DFT results

the aqueous cleavage of the Ge-Ge bond of Ge(OH)2F-GeH3 (a cluster model of germanium) by HF2⁻, 3 further explicit waters, etchant at 1 mol/L, associative path | ωB97M-V/C-PCM//B3LYP-D4 (remark: this method missed its lab check; in ωB97M-V/SMD it lies below a neighboring minimum, so is no barrier from that side) | ΔG(TS4) vs. separated reactants (H transfer, 25 °C) 103.3 kJ mol⁻¹
HF-mediated Si–N bond scission in the SiCN model cluster SiF3-NHSi(CH3)3 in water, extra explicit waters: 3, etchant: 1 M, mechanism: associative | ωB97M-V/SMD//B3LYP-D4 (remark: this method missed its lab check) | G_TS4 − ΣG(isolated reactants) at 25 °C (cleavage of the Si–N bond and transfer of H) 11.6 kJ mol⁻¹ | ΔGPC relative to isolated reactants (T = 25 °C) -76.2 kJ mol⁻¹
NH3-assisted aqueous reaction Si(OSiH3)3-NHSiH3 + H2O (Si–N cleavage, Si oxynitride cluster model), extra explicit waters: 3, etchant: 1 M, mechanism: associative | LC-ωPBE-D3(BJ)/SMD//B3LYP-D4 (remark: this method missed its lab check) | Gibbs free energy of the fourth transition state (Si-N bond cleavage) relative to the separated reactants at 25 °C 33.8 kJ mol⁻¹ | ΔGPC relative to isolated reactants (T = 25 °C) -3.5 kJ mol⁻¹
aqueous-phase reaction of H3PO4, aided by H3O⁺, with the silicon nitride model compound Si(NH2)2(OH)-NH2 to break the Si–N bond, associative route in 1 M pre-associated etchant with 3 extra explicit solvent waters | PBE0-D3(BJ)/SMD//B3LYP-D4 (remark: this method missed its lab check; in ωB97M-V/SMD it lies below a neighboring minimum, so is no barrier from that side) | ΔG(TS4) vs. separated reactants (H transfer, 25 °C) -131.1 kJ mol⁻¹
OH⁻ attack on a SiF3-OSi(OH)3 cluster representing SiO2 with Si–O bond rupture in aqueous medium, extra explicit waters: 4, etchant: 1 M, mechanism: associative | r2SCAN-D4/SMD//B3LYP-D4 (remark: this method missed its lab check) | ΔG_TS4 relative to infinitely separated reactants (Si-O broken, 2 H transferred), 25 °C -30.6 kJ mol⁻¹ | ΔGPC relative to isolated reactants (T = 25 °C) -78.8 kJ mol⁻¹
GeF3-NHGe(OH)3 + H2O2 reaction (aq, Ge–N cleavage, O–O retained, cluster model of oxidized Ge nitride surface), extra explicit waters: 3, etchant: 1 M, mechanism: associative | r2SCAN-D4/SMD//B3LYP-D4 (remark: this method missed its lab check) | G(TS4) − G(separated reactants), Ge-O forms, H transfer, 25 °C -23.6 kJ mol⁻¹ | ΔG_IM4 relative to the sum of the isolated reactants (adduct, T = 25 °C) -67.0 kJ mol⁻¹ | ΔG(INT5, adduct) at 25 °C relative to separated reactants -60.7 kJ mol⁻¹ | ΔGPC relative to isolated reactants (T = 25 °C) -55.4 kJ mol⁻¹